According to transition-state theory on optB88-vdW//r2SCAN+rVV10, MoCl5 adsorbed on a full inhibitor layer of 1,2,4-triazole (bound by triazole → C2H3N3*; 2.7 per nm²) on clean (110) surface of tungsten (1.48 nm² cell, gas at 10 Pa) (remark: not checked against measurements; the inhibitors move aside, over an unknown barrier; with estimated vibrations) has a log10 θ_eq of the intact molecule at 400 °C, neglecting reactions of 0.0.